{"formula": "interstitial H near the interface of SiO2 on the polar faces of GaN", "case": "1.6 Å into the amorphous SiO2 from interface 1, the Ga face, (0001), of GaN against SiO2, bonded to 1 O at charge +1, bonded to 1 Ga at charge -1, Fermi level at the VBM of GaN, against H2 molecules", "xc": "r2SCAN", "remark": "one site in one model; the H stays a proton, with its electrons on the stack's own atoms; not checked against measurements", "E^f (q = 0) [eV]": 0.47}
{"formula": "H interstitial in amorphous Sn-Zn-O (Sn:Zn = 2:1)", "case": "mean over sites, Fermi level at the conduction band minimum, against ½H2", "xc": "HISS", "remark": "a learned potential made the glass; not checked against measurements; some of its traps are shallow in r2SCAN, and may ionise in a larger cell", "defect formation energy E^f[X^q] for q = -1 [eV]": 0.18}
{"formula": "H_i near the a-Al2O3/bixbyite In2O3(001) interface", "case": "1.3 Å into the bixbyite In2O3 from interface 2, bonded to 1 O at charge +1, bonded to 1 In at charge -1, Fermi level at the VBM of bixbyite In2O3, against H2 molecules", "xc": "HISS", "remark": "one site in one model; not checked against measurements", "E^f (q = +1) [eV]": -3.54}
{"formula": "SiH3SiHSiH3 adsorbed on Si-terminated C54-TiSi2(111) precovered with 10.3 CH3 per nm²", "case": "1.36 nm² cell", "xc": "rev-vdW-DF2", "remark": "this method missed its lab check on clean surfaces; the surface itself rearranges; the layer has a lower arrangement that the search missed; may include a further rebuilding of the surface", "formation energy ΔEf with respect to gaseous SiH4 and H2 [eV]": 0.97}